DFT results

crystal; space group; system; functional; E_f [eV]
Hg3Cd4Te7; P1, #1; neutral cadmium on the mercury site (site 3 of 3), 28-atom supercell, referenced to the pure elements; r2SCAN; -0.75
VZr2Si2; P4/mbm, #127; neutral vacancy on the zirconium sublattice, 30-atom supercell, referenced to the pure elements; PET-MAD-S 1.6 (machine-learned potential); 4.60